First-principles data

## orthorhombic Fe₂PtPd(110) surface (Pmmm, #47), t_film = 8.7 Å
vdW-DF results
remark: doubtful: it includes the strain energy of another functional's geometry
surface energy: 1.6 J/m²

## MoSi2-type Hf₂Cu(001) surface (I4/mmm, #139), t_film = 22.3 Å
WC results
remark: doubtful: it includes the strain energy of another functional's geometry
surface energy: 2.7 J/m²

## rhombohedral RhCo(10-10) surface (R-3m, #166), t_film = 4.6 Å
GGA-PBE results
surface energy: 2.2 J/m²

## rock-salt CsI(110) surface, t_film = 16.7 Å
GGA-PBEsol results
surface energy: 0.2 J/m²

## PdSeS (P21/c), (010) surface, 8.5 Å film
vdW-DF2 results
remark: doubtful: it includes the strain energy of another functional's geometry
surface energy: 0.6 J/m²

## rutile TiO₂(001) surface, t_film = 11.7 Å
r2SCAN meta-GGA results
surface energy: 1.4 J/m²
lab value: TiO2 (rutile, P42/mnm): mean surface energy = 2.2 J/m² (anhydrous surface)

## hexagonal LiPt(11-20) surface (P-6m2, #187), t_film = 5.5 Å
MACE-MPA-0 (machine-learned potential) results
surface energy: 1.5 J/m²

## orthorhombic CaAg(010) surface (Cmcm, #63), t_film = 11.4 Å
PET-MAD-S 1.6 (machine-learned potential) results
surface energy: 0.5 J/m²

## Ti4AgCu (P4/mmm), (110) surface, 6.2 Å film
GGA-PBEsol results
surface energy: 2.1 J/m²

## Nb (Im-3m), (001) surface, 14.7 Å film
r2SCAN+SOC results
surface energy: 2.4 J/m²
lab value: Nb (Im-3m): mean surface energy = 2.1 J/m² (high temperature, printed temperature unit doubtful)

## bcc Fe(110) surface, t_film = 5.9 Å
MEAM (force field) results
surface energy: 2.4 J/m²
lab value: Fe (δ, Im-3m): mean surface energy = 2.08 J/m² (polycrystal)

## delafossite AgInO2 (R-3m), (11-20) surface, 9.9 Å film
optB88-vdW results
remark: doubtful: it includes the strain energy of another functional's geometry
surface energy: 1.1 J/m²